Formula; Space group; System; Theory; Substitution energy [eV]
NbNiAl2; P4/mmm; Cd substituting for Al, 1 in 16; HSE; 1.54